Calculated properties

r2SCAN molecular dynamics gives a recoiling Mo atom in MoS2 (2H polytype, bonded to 6 S, 150-atom cell at 0 K, at r2SCAN+rVV10's lattice, kicked along [-1 0.5 0.5 0.29], 24° from pointing at a bonded neighbour, on a line that passes 1.0 Å from the S atom 2.2 Å ahead, one trajectory after a recoil of 20.6 eV) a number of surviving Mo vacancies of 1, a number of surviving S vacancies of 0.00, a residual misplaced atom count (interstitial, shifted or anti-site) of 1, a number of replacement atoms (excluding antisites) of 0.00 and a distance between the initial and final positions of the primary knock-on atom (PKA) of 3.1 Å. ωB97M-V/SMD//B3LYP-D4 gives the first intermediate in the aqueous cleavage of the Si-O bond of Si(OH)3-OSn(OH)3 (a cluster model of a silicate of Sn) by HF (3 further explicit waters, etchant at 1 mol/L, associative path; at this point: adduct) a Wiberg index of the scissile Si–O bond to the leaving group of 0.73, an IAO partial charge of the central Si of 1.89 e, an IAO charge on the leaving O of -1.05 e and a new-bond Si–F Wiberg index of 0.44. hybrid DFT (HSE06) gives the vacancy-Zn pair (V_N–Zn_Al) in wurtzite AlN [P6_3mc] (charge -1, spin 1/2, about Cs symmetry, nucleus: Al with 3 N at 1.90 to 1.94 Å, 3.11 Å from the atom with the most spin, mean of 2 alike) (remark: the isotropic part lacks core polarization) a smallest-magnitude principal value of the ²⁷Al hyperfine tensor of 128 MHz, an intermediate-magnitude principal component of A(²⁷Al) of 130 MHz and a ²⁷Al principal hyperfine constant Aii (largest in magnitude) of 175 MHz. rev-vdW-DF2//r2SCAN+rVV10 predicts that the reaction F* + SiF3* → SiF4 (ligand's removal by a reducing agent's fragment; following SiF4 → SiF3* + F*; the grafted Si is bonded to three W of the surface) on bare W(110) (1.13 nm² cell) (remark: not checked against measurements) has a reaction energy ΔEr to the isolated products of 1.04 eV, a surface reaction energy excluding product desorption of 0.35 eV and a desorption energy of the gaseous product of 0.69 eV. PBEsol ΔSCF on r2SCAN+rVV10 geometries gives an S atom (in F4S; bonded to 4 F) of reacted SF6 (split into F4S (on La) and 2 × F (on La)) on clean hexagonal La2O3(0001) (0.83 nm⁻² coverage) (remark: not checked against measurements; other products may be lower; a little less sure, as it converged slowly) an EB(S 2p3/2) − EB(S 2p3/2 of S bonded to 6 F in gas-phase SF6) of -5.41 eV. optB88-vdW on rev-vdW-DF2 geometries gives an ordered monolayer of the thiol C18H38S (R-SH → RS* + ½ H2, R = octadecyl) on bare TiC(100) (4.29 molecules per nm², 2 per cell) (remark: this kind of calculation missed its lab check; such changes were mostly too negative; noisy by about 0.05 eV) a change in work function after coating (Δφ) of -1.85 eV. DFT (r2SCAN) gives interstitial H in non-crystalline In-Si oxide of metal ratio In:Si = 14:1 (averaged over sites) (remark: a learned potential made the glass; probably too shallow; leaves out levels buried in the valence band, so may be too shallow) an occupied KS level of H measured from the conduction-band minimum, q = -1 of -0.73 eV. hybrid DFT (HSE06) gives the Zr-C pair (Zr_Al–C_O) in alpha-Al2O3 [R-3c] (charge 0, spin 1/2, about C1 symmetry, nucleus: C with 3 Al at 1.92 to 2.01 Å and 1 Zr at 2.04 Å, part of the defect and with the most spin) an A_iso(¹³C) of 52.3 MHz, a ¹³C anisotropic hyperfine parameter b (A∥ = a + 2b) of 65.0 MHz, an atomic spin population (Voronoi partitioning) of 0.734 electrons, a net s-electron spin within the atom's projector augmented-wave sphere of 0.020 electrons and a site-projected net spin of p character (PAW sphere) of 0.371 electrons. DFT (r2SCAN) gives an O atom (bonded to 3 In; 3.82 Å from the defect) at interstitial H (charge -1; as H on metal; nearest metals Ga at 1.7 Å, In at 2.0 Å, Ga at 2.6 Å, In at 3.6 Å and Ga at 3.7 Å) in amorphous In-Ga-O with In:Ga = 3:1 (remark: such values missed their lab check; a learned potential made the glass; usually not the lowest form at this charge) a ¹⁷O NMR quadrupolar coupling parameter C_Q of 5.09 MHz and an EFG asymmetry parameter η of 0.38. DFT (r2SCAN) predicts that a dangling bond on a Si atom bonded to three O, with H added, near the interface of SiO2 on Si(110) in model no. 2 (z = 3.5 Å into amorphous SiO2, with z = 0 at interface 1) (remark: one site in one model; shallow levels aren't counted; a lower structure may be missing) has a stable charge q for EV ≤ EF ≤ EC of Si of 0.00 e. HSE06 (partly with r2SCAN force constants) + T-matrix and Boltzmann transport gives Mn incorporated on the Ga sublattice (Mn_Ga) in β-Ga2O3 [C2/m] (1 × 10²⁰ neutral defects per cm³ on octahedral gallium sites, 4 unpaired spins each, mean over crystal directions) (remark: the same calculation in r2SCAN missed its lab check; leaves out scattering by the defect's spin or reorientation) a phonon thermal conductivity at 300 K with the defect's mass mismatch but unchanged force constants of 16.2 W/(m·K) and a phonon thermal conductivity at 300 K with defect-induced force-constant changes but no mass difference of 15.6 W/(m·K). a mean-field microkinetic model on rev-vdW-DF2 (worse than guessing on published processes) predicts that thermal atomic layer deposition of molybdenum on Mo(321) from Mo(ethylbenzene)2 with O3 as the co-reactant (doses: 10 Pa for 2 s then 100 Pa for 10 s, with 5 s purges, PhEt: ethylbenzene) (remark: this model missed its lab check; the growth of metal is probably false, as such processes give oxides; every site acts as a step edge in the model; the precursor already loosens a ligand as it lands; the model has no sink for the precursor's carbon, so any that stays limits growth; no sign that the precursor is stable; saturation is unsure, as dense layers rebuild the surface; rests on which adsorbates are assumed to crowd each other; the precursor may go on decomposing, so the real window may end far lower; the film may be impure; by-products leave only because the model's crowding weakens their binding) has a highest temperature of the ALD window, scanned from 50 to 400 °C of 400 °C. DD-PBE0 gives interstitial hydrogen in amorphous indium gallium zinc oxide (In:Ga:Zn = 1:3:2) (electron chemical potential at the CBM, ½H2 as the reservoir) (remark: a learned potential made the glass; the activation energy is too high, to judge by measurements) a σ over samples of min E_f + Em (long-range), charge +1 of 0.05 eV. TASK gives a Ga vacancy near the interface of an Al2O3 layer on an In0.5Ga0.5As(110) substrate (1.0 Å into the In0.5Ga0.5As from interface 1, the upper (110) face of In0.5Ga0.5As against Al2O3, site bonded to 3 As + 1 O) (remark: one site in one model; includes a wider rearrangement of the stack; the carrier is trapped on other atoms nearby; not converged with the cell's size; the same calculation in HSE06 missed its lab check) an effective U for charge state -1 of 1.32 eV and an effective U for charge state -2 of -0.42 eV. DFT (r2SCAN) predicts that an O atom (bonded to 4 Zn; 2.65 Å from the defect) at an O vacancy holding two H (charge +2; as one H on metal and a hydroxyl; the missing O was bonded to 1 In and 3 Zn; nearest metals Zn at 1.7 Å, In at 1.9 Å, Zn at 2.2 Å, Zn at 2.7 Å and In at 3.3 Å) in amorphous In-Zn oxide (In:Zn = 1:2) (remark: such values missed their lab check; a learned potential made the glass) has a ¹⁷O NMR quadrupolar coupling parameter C_Q of 2.00 MHz and an EFG asymmetry parameter η of 0.56. HSE06-D3(BJ)//r2SCAN+rVV10 gives the reaction ScBr2* + F* → Sc vacancy + ScFBr2(g) at a top Sc atom (originally bonded to 6 F) on sixfold-coordinated site on ScF3(100) (cell area 1.62 nm²) (remark: not checked against measurements; includes a rearrangement of the surface; the vacancy's form may be peculiar to r2SCAN+rVV10) an energy to desorb the etch product of 5.20 eV. HSE06-D3(BJ)//r2SCAN+rVV10 gives the etch step (*Ge)SiHCl2 + HCl(g) → *GeH + SiHCl3(g) (HCl breaking the last Si-Ge back bond) on Ge(111), with one H on each top Ge atom (1.25 nm² cell) (remark: its k-points omit Γ, so the gap may be too wide) a slab LUMO energy vs. vacuum after reaction, with any gas-phase product removed of -3.05 eV. r2SCAN+rVV10 predicts that the reaction O-InEt2* + H2O → O-InEt(OH)* + C2H6 (co-reactant's ligand exchange; following O-H* + InEt3 → O-InEt2* + C2H6; the grafted In is bonded to two O of the surface) on amorphous InGaZnO4 with 6.9 OH per nm² (1.16 nm² cell) (remark: one patch of a glass that a learned potential made; other bonds change too; charges from the smooth valence density) has a Bader charge QB (reacting In, TS) of 1.51 e, a Bader charge QB (reacting C, TS) of -0.37 e, a Bader charge QB (reacting O, TS) of -1.27 e and a Bader charge QB (reacting H, TS) of 0.42 e. r2SCAN-D4/SMD//B3LYP-D4 gives the aqueous cleavage of the B-N bond of B(NH2)(OH)-NHB(NH2)2 (a cluster model of boron nitride) by HF (3 further explicit waters, etchant at 1 mol/L, associative path) (remark: this method missed its lab check) a free energy of the product complex with respect to the isolated reactants at 25 °C of -59.4 kJ mol⁻¹. r2SCAN+rVV10//rev-vdW-DF2 predicts that Al(N(CH3)2)2I* ⟶ Al(N(CH3)2)2* + I* over Al/Cu-terminated η2-CuAl(001) (cell axes b < c < a) (remark: this method puts whole depositions too far uphill) has a reaction energy with each species adsorbed separately of -0.06 eV. r2SCAN-D4//ωB97X-D3(BJ) predicts that the gas-phase reaction Mo(N(CH3)2)4 + Si(OH)(NH2)3 → Mo(OSi(NH2)3)(N(CH3)2)3 + HN(CH3)2 (second reactant: a molecular model of a silanol on nitride; surface modeled: silicon nitride) (remark: not checked against measurements) has a ΔH‡(298 K) relative to separated reactants on the singlet surface of -16.4 kJ mol⁻¹. ωB97X-D3(BJ) gives the gas-phase oxidative addition Ru(Me-amd)2(CO) + N2H4 → Ru(Me-amd)2(NH2)2(CO) (Me-amd: N,N'-dimethylacetamidinate) (remark: spin-contaminated) a S(TS) − S(separated reactants) at 298 K and 1 bar on the singlet spin surface of -174.9 J/(mol K) and a ZPE(TS) − ΣZPE(isolated reactants) for the singlet path of -5.3 kJ mol⁻¹. rev-vdW-DF2 gives the reaction Rh(hfac)(CO)2* + O* → Rh(CF3C(O)CC(CF3)O)(CO)2* + OH* on Rh(211) precovered with 5.6 O per nm² (1.78 nm² cell, hfac: hexafluoroacetylacetonate) (remark: this method missed its lab check on clean surfaces' barriers; it binds differently on the clean surface; the clean surface's cell may differ in width) a coverage-induced shift of the transition-state energy from its clean-surface value, both relative to the gas phase of 2.52 eV. r2SCAN+rVV10//rev-vdW-DF2 gives dissociation of adsorbed SiH4 into adsorbed SiH3 and adsorbed H on Ni-terminated δ-Ni2Si(100), axes ordered b < a < c, at a CO precoverage of 5.7 nm⁻² (A = 1.05 nm²) (remark: the same calculation in rev-vdW-DF2 missed its lab check on clean surfaces' barriers; the layer rearranges into a higher form than its reference, and a lower one may exist; it may split as it lands; no saddle was found on the path) a proposed-path barrier height above the adsorbed initial state of 0.05 eV.